Calculated properties

## KHBrI (Pm, #6)
HSE06 results
computed VBM–CBM gap: 4.8 eV

## Mo3Ag (P2/m)
HSE12s results
computed VBM–CBM gap: 0.0 eV

## kesterite CZTS
HSE06 results
computed VBM–CBM gap: 1.4 eV

## Ba2CuS3 (Immm, #71)
LDA results
computed VBM–CBM gap: 0.0 eV